Simulation summary

- PdSeS(001) surface [P2₁/c, monoclinic], 8.5 Å thin film: PW91 (remark: doubtful: it includes the strain energy of another functional's geometry) surface formation energy 0.49 J/m²
- C15b Laves phase MgCu₄Sn, neutral Mg vacancy, 24-atom supercell: DFT (PBE) DOS within ~0.4 eV of E_F 0.333 states/eV per atom
- Sb₄S₄BrI₃ [Pm, monoclinic], neutral antisite I on the S sublattice (site 3 of 4), 24-atom supercell: PBE+D3(BJ) mean radial shift ⟨Δr⟩ of the defect's first neighbours (negative if inward) 0.223 Å, maximum atomic displacement in the host lattice 0.434 Å
- NaLiS₃ [Cmc2₁, orthorhombic]: MACE-MPA-0 (machine-learned potential) bulk modulus 20 GPa
- double perovskite Cs₂AgInF₆(110) surface [Fm3̄m, cubic], 9.6 Å thin film: DFT-LDA IP 6.33 eV
- InScAl₂O₆(001) surface [P2₁/c, monoclinic], 10.3 Å thin film: DFT (PBE) avg. NN distance r_NN 1.859 Å, film thickness (nucleus to nucleus) 10.31 Å, shortest interatomic distance 1.722 Å
- InGa₂As₃ [Cm, monoclinic], neutral As vacancy (next to 2 Ga and 2 In), 30-atom supercell: SCAN computed occupied-unoccupied gap 0.000 eV
- MoB₄(110) surface [Immm, orthorhombic], 10.1 Å thin film: DFT-LDA (remark: doubtful: it includes the strain energy of another functional's geometry) surface formation energy 2.36 J/m²
- Hf2SSe2Te [P3m1]: DFT-LDA DOS within ~0.4 eV of E_F 0.489 states/eV per atom
- InGa2N3 [Cm], Al substituting for In (site 1 of 2), 1 in 4: r2SCAN meta-GGA (remark: doubtful: it includes the strain energy of another functional's geometry) substitutional energy -3.02 eV
- RuIr(110) surface [P4/mmm, tetragonal], 9.6 Å thin film: DFT-LDA DOS within ~0.2 eV of E_F 1.329 states/eV per atom
- CsCl-type IrAl, Ge atom occupying an Al lattice site, Ge doping level: 6.25%: r2SCAN meta-GGA unit cell dimension a 2.998 Å, average distance from the impurity site to the 8 nearest atoms 2.583 Å, ΔV_atom/V_atom 0.481 %